PW6B95-D3(BJ)//ωB97X-D3(BJ) run on intermediate of the gas-phase ligand exchange Ir(EtCp)(cod) + AlH3 → IrH(cod) + AlH2(EtCp), singlet, with both the old and the new bonds; cod: 1,5-cyclooctadiene (remark: not checked against measurements) finished: enthalpy at 298 K relative to the separated reactants = -60.3 kJ/mol
r2SCAN with HSE06 band edges + a polaron self-interaction correction run on alpha-quartz germanium dioxide, cerium atom occupying a germanium lattice site, dopant-favourable growth limit, (Δμ_Ce, Δμ_Ge) = (-8.97, -3.08) eV with respect to the elements (remark: not converged with the cell's size; not checked against measurements) finished: formation energy with Fermi level at valence band top (charge +1) = 0.52 eV
GGA-PBEsol run on grain boundary diffusion of Y along the Σ5 (210)[001] symmetric tilt grain boundary in fcc Rh (remark: the same calculation in r2SCAN missed its lab check; may depend on the cell's width) finished: activation energy including any defect formation (along [1-20]) = 3.98 eV, activation energy in the easiest direction minus the bulk's = -0.56 eV, activation energy in the easiest direction minus the bulk's, plus the segregation energy = -2.63 eV
GGA-PBEsol run on magnesium fluoride (P42/mnm), rutile type, tensile loading in the [001] direction, transverse and shear stresses relaxed (remark: not checked against measurements; in r2SCAN an instability sets in before the peak) finished: engineering tensile strain at the peak stress = 32.5 %
r2SCAN meta-GGA run on gallium arsenide (F-43m), substitutional As on the Ga site at the As core of the full 60° dislocation, Burgers vector 1/2⟨110⟩, line along ⟨110⟩, glide plane (111), core structure: glide set, with a 5/7 ring and a single period, one defect per 16.0 Å of line (remark: this method missed its lab check in Si) finished: binding energy to the dislocation (positive if they attract, Fermi level 0.16 eV above the valence band) = 0.90 eV, binding energy to the dislocation (positive if they attract, Fermi level 0.72 eV above the valence band) = 1.03 eV
B3LYP-D4/C-PCM run on the intermediate in the aqueous oxidation of the Si-H bond of Si(SiH3)2(OH)-H (a cluster model of silicon) by H2O2 with NH3, 3 further explicit waters, etchant at 1 mol/L, its parts already together, multistep oxidation; at this point: adduct finished: Si-H distance (bond to the leaving group) = 1.489 Å
r2SCAN ΔSCF on r2SCAN+rVV10 geometries run on HfO2(-111) (monoclinic, hydroxylated, 2.3 terminal OH nm⁻² + 2.3 bridging OH nm⁻²), C atom (bonded to O and S, and to O of the surface) of intact adsorbed COS, surface coverage 0.76 nm⁻² (remark: its lab check passed, but had no case like this; at best metastable, as a reacted form is lower; less sure, as electrons probably drifted into a level that the hole pulls down) finished: core-level C 1s binding energy (from the vacuum level of the adsorbate-free surface, calibrated to one measured line) = 293.83 eV
rev-vdW-DF2 run on Mo(CH2CHCH2)4 adsorbed on CO-precovered Mo(110) with 9.1 CO per nm², 1.75 nm² surface supercell (remark: includes a transfer of charge that depends on the cell, and is probably overstated) finished: net Bader charge on the adsorbate = 0.54 e, work function change on adsorption = -1.52 eV, highest harmonic wavenumber of the adsorbate = 3173 cm-1